DFT results

[ωB97X-D3(BJ)] gaseous Ru(CO)4(NH3)⁺, doublet, cation of: amminetetracarbonylruthenium: θ_max(C–Ru–N) = 169 deg